Ba2Zn3In4Ge (P-4m2) by DFT-r2SCAN -> mean atoms-in-molecules (AIM) basin volume for Ba 28.1 Å³, mean atoms-in-molecules (AIM) basin volume for Zn 21.8 Å³, mean atoms-in-molecules (AIM) basin volume for In 27.5 Å³, mean atoms-in-molecules (AIM) basin volume for Ge 26.3 Å³